{"compound": "Ga6Zr10N", "space_group": "No. 162", "method": "DFT (r2SCAN)", "electron–phonon mass-enhancement parameter λ": 0.89, "partial λ of the lowest three phonon branches relative to λ_tot [%]": 28, "Tc [K]": 6.6, "Tc (anisotropic) [K]": 7.3, "critical temperature Tc estimated with McMillan's equation [K]": 7.0, "Tc^AD [K]": 7.4}
{"compound": "CuGeAsTe", "space_group": "No. 160", "method": "DFT (r2SCAN)", "electron–phonon mass-enhancement parameter λ": 0.27, "partial λ of the lowest three phonon branches relative to λ_tot [%]": 42, "Tc [K]": 0.00, "Tc (anisotropic) [K]": 0.00, "electronic specific heat coefficient γ including electron-phonon enhancement [mJ/(K² mol of formula units)]": 2.8, "density of states at the Fermi level for both spins [per eV per atom]": 0.24}
{"compound": "TiAl3-type Ga3Hf", "method": "PBEsol+SOC", "electron–phonon mass-enhancement parameter λ": 0.27, "partial λ of the lowest three phonon branches relative to λ_tot [%]": 33, "Tc [K]": 0.00, "Tc (anisotropic) [K]": 0.00, "electronic specific heat coefficient γ including electron-phonon enhancement [mJ/(K² mol of formula units)]": 3.0, "density of states at the Fermi level for both spins [per eV per atom]": 0.25}
{"compound": "W4VSi10", "space_group": "No. 139", "method": "DFT (r2SCAN)", "electron–phonon mass-enhancement parameter λ": 0.17, "partial λ of the lowest three phonon branches relative to λ_tot [%]": 10, "Tc [K]": 0.00, "Tc (anisotropic) [K]": 0.00, "electronic specific heat coefficient γ including electron-phonon enhancement [mJ/(K² mol of formula units)]": 6.8, "density of states at the Fermi level for both spins [per eV per atom]": 0.16}